According to GGA-PBEsol, SrLa2TiO6 (space group R-3) has a static relative permittivity of 40.7. According to r²SCAN, GeSiC (space group P3m1) (at 6 GPa) has a N(E) within ~0.2 eV of EF of 0.175 states/eV per atom, an unscreened plasma energy averaged over polarisation directions of 4.462 eV, an unscreened plasma energy in the basal plane of 4.731 eV, a Drude ħω_p (c-axis component) of 3.868 eV, a ρ0λ averaged over transport directions of 19.74 10⁻¹⁶ Ω m² and an ab-plane ρ × λ of 18.28 10⁻¹⁶ Ω m². According to GGA-PBEsol, RbCaAuS2 (space group Cmme) (remark: without LO-TO splitting) has an ω_max(Γ) of 351 cm^-1. At the GGA-PBEsol level, RuCu2 (space group Cmcm) shows a N(E) within ~0.4 eV of EF of 0.992 states/eV per atom, a G_Hill of 62.31 GPa, a modulus of elasticity (Hill average) of 169.8 GPa, an unscreened plasma energy averaged over polarisation directions of 3.951 eV, a ρ0λ averaged over transport directions of 9.336 10⁻¹⁶ Ω m² and an isotropic Poisson ratio (VRH) of 0.362. According to EV93, RbKSe5 (space group Cm) has an electron band mass of 0.41 m₀. At the GGA-PBEsol level, CsRbLa2O4 (space group P-6m2) (-1.5% biaxial strain in the (0001) plane) shows a min. optical phonon freq. at Γ (imag. as negative) of 35.84 cm^-1, an ε∞ (isotropic average) of 4.065, an orientationally averaged refractive index in the long-wavelength limit of 2.016 and a ne − no of -0.113. At the r²SCAN-L level, WVC2 (space group Pmm2) shows a N(E) within ~0.2 eV of EF of 0.773 states/eV per atom and a Fermi velocity averaged over the Fermi surface of 2.838 10⁵ m/s. At the r²SCAN+D3(BJ) level, cubic perovskite CsCaBr3 (space group Pm-3m) (+1% uniaxial strain along [001]) shows a calculated direct band gap of 5.494 eV. At the BLYP level, LaCdZnAl2 (space group I-4m2) shows a N(E) within ~0.2 eV of EF of 0.341 states/eV per atom. At the GGA-PBEsol level, Cu4ZrTe4 (space group I-42m) shows a min. optical phonon freq. at Γ (imag. as negative) of 61.24 cm^-1. At the LDA level, KTaSe2 (space group P-6m2) shows a calculated bandgap of 0.55 eV. According to PET-OMat-S (machine-learned potential), Y3Zn2Ga (space group P4/mmm) has a c44 of 47.16 GPa, an isotropic Poisson ratio (VRH) of 0.275, a polycrystalline longitudinal sound velocity of 4.191 km s⁻¹, a transverse acoustic velocity vT in polycrystalline form of 2.334 km s⁻¹ and a Debye temperature (elastic) of 272.4 K. According to rVV10, PtSBr2 (space group P21/m) (+1% biaxial strain in the (100) plane) has a calculated bandgap of 1.05 eV. According to LDA, CaZrIr2 (space group P4/mmm) (-4.5% biaxial strain in the (001) plane, other dimensions held) has a N(E) within ~0.2 eV of EF of 0.336 states/eV per atom. According to HSEsol+SOC, TiVZn4 (space group P4/mmm) has a N(E) within ~0.2 eV of EF of 0.393 states/eV per atom. At the optB88-vdW level, NiAuSn4 (space group P4/mmm) shows a calculated bandgap of 0.00 eV. At the HSE06 level, In2AlNP2 (space group I-4m2) shows an electron band mass of 0.12 m₀. According to HSE06, Al3PSb2 (space group P3m1) (at 4.5 GPa) has a calculated bandgap of 1.09 eV. According to HSE06, AlB2N3 (space group Cm) (at 2.5 GPa) has a calculated bandgap of 3.99 eV. According to PET-OMAD-S (machine-learned potential), Hf2MoPt (space group Fm-3m) has a volume per atom of 17.5 Å3/atom. At the GGA-PBEsol level, ordered CrTe1.5Se0.5 (space group P21) shows a volume per atom of 21.6 Å3/atom. At the rev-vdW-DF2 level, Zn2InHgAl2 (space group P4mm) (remark: doubtful) shows a N(E) within ~0.4 eV of EF of 0.325 states/eV per atom. At the HSE06 level, TaMoInC (space group P-6m2) shows a bulk modulus B of 181 GPa. At the r²SCAN level, Cu2YBiO6 (space group R3) (remark: doubtful) shows an E_form of -1.57 eV atom⁻¹. According to HSE06, wurtzite CdSe (+1.6% biaxial strain in the (11-20) plane) has a calculated bandgap of 1.42 eV. Experimentally, unstrained CdSe (P63mc) has a band gap of 1.74 eV (300 K). At the r²SCAN+rVV10 level, CdI2-type GeI2 (space group P-3m1) (+1.5% biaxial strain in the (0001) plane) shows a strain perpendicular to the (0001) plane of -1.104 %. According to PET-OMat-S (machine-learned potential), Cd2B (space group P-3m1) has a bulk modulus B of 70 GPa. At the GGA-PBEsol level, Y2Sc6O (space group Fm-3m) (remark: doubtful) shows a bulk resistivity at room temperature of 102.7 micro-ohm cm. According to GGA-PBEsol, BaLu2As2 (space group I4/mmm) has a min. optical phonon freq. at Γ (imag. as negative) of 50.41 cm^-1, an e-ph resistivity at room temperature (I ∥ ab) of 66.19 micro-ohm cm, an e-ph resistivity at room temperature (I ∥ c) of 56.67 micro-ohm cm, a λep of 0.460 and a mean free path of electrons at room temperature of 3.466 nm. At the optB88-vdW level, YSnN2 (space group R-3m) shows an E_form of -0.66 eV atom⁻¹. According to r²SCAN+D3(BJ), β-BaZrF6 has a calculated bandgap of 7.17 eV. According to GGA-PBEsol, La2AgCuSi2 (space group P-6m2) (remark: doubtful: two programs disagree under PBEsol) has a Drude ħω_p (c-axis component) of 0.890 eV and a ρλ along the c-axis of 157.6 10⁻¹⁶ Ω m².